We ran DFT-r2SCAN on a Ga atom (bonded to 4 O; 3.86 Å from the defect) at an O vacancy holding one H (charge -1; as H on metal; the missing O was bonded to 1 Ga and 2 Zn; nearest metals Ga at 1.8 Å, Zn at 2.1 Å, In at 2.5 Å, Zn at 3.0 Å and Zn at 3.4 Å) in amorphous InGaZnO4 (remark: such values missed their lab check; a learned potential made the glass; metals trap two of the electrons, and in HSE06 such forms are almost never as stable as charge +1; includes a lasting rearrangement of the glass; the sign means little, as η is near 1) and found that its ⁷¹Ga quadrupole coupling constant (C_Q) is -14.4 MHz and its electric-field-gradient (EFG) asymmetry η is 0.99. We ran scalar-relativistic Hartree-Fock on an isolated system of one neutral tellurium atom and one neutral lead atom (lowest electronic state found, relative to the separate atoms) (remark: not checked against measurements) and found that its interaction energy at a separation of 0.9 Å is 601.6 eV, its interaction energy at a separation of 1 Å is 382.8 eV and its interaction energy at a separation of 1.1 Å is 245.3 eV. When the aqueous complexation reaction [Cu(H2O)6]2+ + N2H4 = [Cu(N2H4)(H2O)5]2+ + H2O (ligand, in any protonation state: hydrazine) is calculated with ωB97M-V/SMD//B3LYP-D4 with no outer waters (remark: this method missed its lab check; the method's mean absolute error on like measurements is 8.1 log units), the log stability constant (log₁₀ K) at 25 °C is 8.0 and the ΔG° of reaction at 25 °C is -45.7 kJ/mol. When a 6-atom Ir cluster on bare monoclinic HfO2(-111) (unreacted with the surface) is calculated with r²SCAN+rVV10 (remark: this method missed its lab check; rests on an intact structure that is metastable against reacting with the surface), the energy of the heaped or upright form less the flat-lying form is 0.07 eV. We ran CCSD(T)//ωB97X-D3(BJ) on the reaction IrS2(g) + e⁻ → IrS⁻(g) + S(g) (remark: not checked against measurements; some of this molecule's thresholds have a large triples correction) and found that its minimum energy thermochemically required for the reaction at 0 K is 2.01 eV. We ran r²SCAN-D4//ωB97X-D3(BJ) on dissociative electron ionisation of an isolated NbFCl4 molecule into NbFCl3⁺, atomic chlorine and 2 outgoing electrons (remark: not checked against measurements) and found that its minimum energy thermochemically required for the reaction at 0 K is 11.00 eV. We ran r²SCAN + Kubo-Greenwood on PBEsol geometries on random substitution of rhodium by silicon in RhSi (space group Pnma, orthorhombic) (6.0 per 100 lattice sites, or 12% of the Rh sites, atoms at rest, averaged over directions) (remark: not checked against measurements; the host has few or slow carriers, so it may be off severalfold; a cell changed shape, which a film might not allow) and found that its ρ_res is 227 μΩ·cm and its residual resistivity per unit defect concentration is 38 μΩ cm per % of sites. We ran r²SCAN+rVV10 on the band of the antisymmetric Si-H stretch of SiH3 bonded to Ge (2 modes per cell) at the reacting site after the step Si2H6(g) → SiH3* + SiH3* (at two bonded surface atoms (bare Ge and bare Ge)) on Si(110) covered with hydrogen except at the reacting site (1.3 nm² cell) (remark: not checked against measurements; this method's intensities are noisy on Si and Ge, and weak ones by twofold or more; the product may have lower forms) and found that its infrared intensity per cell for polarization perpendicular to the surface is 1.7 km/mol.